Simulation summary

crystal	system	functional	remark	result
uncovered (111) face of rhodium	C atom (in C5O5W; bonded to O and W; one of 2 alike) of the adsorbed product of the step W(CO)5* → W(CO)4* + CO* (earlier: W(CO)6 dissociates at its bond to CO), adsorbed at a surface density of 1.01 × 10¹⁴ per cm²	RPBE ΔSCF on r²SCAN+rVV10 geometries	its lab check passed, but had no case like this; the product may have lower forms	C 1s core-level binding energy (CLBE, Fermi-level reference, aligned to one measured peak) 285.36 eV
the reactant complex of the gas-phase abstraction RhCl(PF3)2 + SiH3 → Rh(PF3)2 + SiH3Cl	doublet	ωB97X-D3(BJ)	-	relative entropy at 298 K and 1 bar (vs. separated reactants) -144.4 J/(mol K); Rh···Si separation in the additional bonding contact between the reactants 2.31 angstrom; Mayer bond index of the additional Rh–Si bond joining the two reactants 0.97; total Hirshfeld charge of the reactant 1 fragment 0.02 e; Nα − Nβ on the first reactant fragment 0.96